At the SevenNet-l3i5 (machine-learned potential) level, neutral interstitial Ga (Ga_i) in tetragonal AlGaSc6C2 (P4/mmm) (30-atom cell, from the pure elements) shows a formation energy of 1.55 eV.
According to SevenNet-l3i5 (machine-learned potential), a neutral B vacancy in cristobalite-type BPO4 (I-4) (30-atom cell, from the pure elements) has a formation energy of 11.14 eV.
At the LDA level, neutral antisite Al on the Ga sublattice (Al_Ga) (6-fold site) in triclinic AlGaO3 (P1) (30-atom cell, from the pure elements) (remark: doubtful: it includes the strain energy of another functional's geometry) shows a formation energy of -2.99 eV.
According to PBE, neutral interstitial Zn (Zn_i) in orthorhombic Zn2MgTe3 (Pmm2) (24-atom cell, from the pure elements) has a formation energy of 1.63 eV.
According to PBE, neutral antisite Ru on the P sublattice (Ru_P) (next to 6 Ru and 3 Zr) in trigonal zirconium ruthenium phosphide (ZrRuP) (P31m) (27-atom cell, from the pure elements) (remark: doubtful: it includes the strain energy of another functional's geometry) has a formation energy of 2.29 eV.
According to PBEsol, a neutral vacant Ge site (Va_Ge) in trigonal GeSi11 (P3m1) (48-atom cell, Si-rich) (remark: doubtful: it includes the strain energy of another functional's geometry) has a formation energy of 3.58 eV.
According to PET-OMat-S (machine-learned potential), a neutral vacant Pt site (Va_Pt) in L12 Pt3Mn (Pm-3m) (32-atom cell, Mn-rich) has a formation energy of 1.16 eV.
At the PBE level, neutral antisite Se on the Sb sublattice (Se_Sb) (next to 4 Se and 2 Te) in monoclinic Sb4Se3Te3 (Pm) (40-atom cell, from the pure elements) (remark: doubtful: it includes the strain energy of another functional's geometry) shows a formation energy of 1.01 eV.
At the LDA level, a neutral vacant N site (Va_N) (next to 2 Si) in hexagonal Sn3Si3N8 (P-6) (28-atom cell, from the pure elements) (remark: doubtful: it includes the strain energy of another functional's geometry) shows a formation energy of 3.73 eV.
According to MACE-MPA-0 (machine-learned potential), a neutral vacant S site (Va_S) in tetragonal zinc thioindate (ZnIn2S4) (I41/amd) (28-atom cell, from the pure elements) has a formation energy of 2.49 eV.
At the r2SCAN level, a neutral H interstitial defect (H_i) in tetragonal TaZr2C2N (I4/mmm) (30-atom cell, from the pure elements) shows a formation energy of 1.38 eV.
According to PBE+D3(BJ), a neutral vacant W site (Va_W) (site 1 of 3) in orthorhombic MoW3S4Se4 (Pmm2) (24-atom cell, from the pure elements) has a formation energy of 6.30 eV.
According to WC, neutral interstitial O (O_i) in cubic HfCa6O8 (Fm-3m) (30-atom cell, from the pure elements) (remark: doubtful: it includes the strain energy of another functional's geometry) has a formation energy of 0.91 eV.
According to LDA, neutral interstitial vanadium in monoclinic V3Bi3N8 (Pm) (28-atom cell, from the pure elements) (remark: doubtful: it includes the strain energy of another functional's geometry) has a formation energy of -3.00 eV.
At the PBEsol+D3(BJ) level, a neutral vacant Mg site (Va_Mg) in monoclinic Zn3MgO4 (Pm) (32-atom cell, from the pure elements) (remark: doubtful: it includes the strain energy of another functional's geometry) shows a formation energy of 8.97 eV.
At the WC level, a neutral Cu interstitial in Si5C4Ge (Cm) (30-atom cell, from the pure elements) (remark: doubtful: it includes the strain energy of another functional's geometry) shows a formation energy of 3.50 eV.
At the PBE level, a neutral In-on-Ga antisite in Sc2InGaO6 (R3) (40-atom cell, from the pure elements) (remark: doubtful: it includes the strain energy of another functional's geometry) shows a formation energy of 1.25 eV.
According to r2SCAN, a neutral H interstitial defect (H_i) in orthorhombic copper(I) tetrathiophosphate (Cu3PS4) (Pmn21) (32-atom cell, from the pure elements) has a formation energy of 1.52 eV.
At the MACE-MPA-0 (machine-learned potential) level, a neutral vacant Si site (Va_Si) (next to 1 Mo, 5 Si, 2 Ta and 2 W) in monoclinic MoW2TaSi8 (P2/m) (24-atom cell, from the pure elements) shows a formation energy of 2.01 eV.
According to PBE+D3(BJ), a neutral vacant I site (Va_I) in orthorhombic Cs3BrI2 (Cmmm) (24-atom cell, from the pure elements) (remark: doubtful: it includes the strain energy of another functional's geometry) has a formation energy of 4.51 eV.
At the PBE level, neutral antisite Pt on the Si sublattice (Pt_Si) in orthorhombic PtTiSi (Pnma) (24-atom cell, from the pure elements) (remark: doubtful: it includes the strain energy of another functional's geometry) shows a formation energy of 2.15 eV.
At the PBE level, a neutral Ni vacancy (site 1 of 2) in Ni6GaSn (P-6m2) (24-atom cell, from the pure elements) shows a formation energy of 0.96 eV.
According to r²SCAN+D3(BJ), a neutral Se vacancy (site 3 of 3) in W2SSe3 (P-1) (24-atom cell, from the pure elements) has a formation energy of 3.12 eV.
At the r2SCAN level, a neutral vacant P site (Va_P) (site 2 of 3) in monoclinic B2NP (Cm) (36-atom cell, from the pure elements) (remark: doubtful: it includes the strain energy of another functional's geometry) shows a formation energy of 2.57 eV.
According to BLYP, a neutral vacant Li site (Va_Li) in hexagonal lithium iodate (LiIO3) (P63) (30-atom cell, from the pure elements) (remark: doubtful: it includes the strain energy of another functional's geometry) has a formation energy of 5.07 eV.
According to PBEsol, a neutral vacant Te site (Va_Te) (site 1 of 3) in monoclinic SnGe3Te4 (Cm) (24-atom cell, from the pure elements) has a formation energy of 1.87 eV.
At the PBEsol level, a neutral O vacancy in CsInO2 (P63/mmc) (32-atom cell, from the pure elements) shows a formation energy of 4.38 eV.
According to PET-OMAD-S (machine-learned potential), a neutral vacant vanadium site (Va_V) in trigonal VHfN2 (P3m1) (under +2.4% of biaxial strain in the (0001) plane, 36-atom cell, from the pure elements) has a formation energy of 2.94 eV.
At the PBEsol level, neutral interstitial O (O_i) in orthorhombic molybdic anhydride (MoO3) (Pnna) (32-atom cell, Mo-rich) shows a formation energy of 3.99 eV.
According to PBE+D3, a neutral vacant S site (Va_S) in hexagonal GaInSSe (P-6m2) (32-atom cell, from the pure elements) (remark: doubtful: it includes the strain energy of another functional's geometry) has a formation energy of 2.19 eV.
According to r2SCAN, neutral antisite Se on the S sublattice (Se_S) (next to 3 Be and 1 Mg) in trigonal Mg2BeS2Se (P3m1) (24-atom cell, from the pure elements) has a formation energy of 0.13 eV.
According to PBE, a neutral vacant Si site (Va_Si) (site 1 of 5) in monoclinic GeSi5N8 (Pm) (28-atom cell, from the pure elements) has a formation energy of 11.22 eV.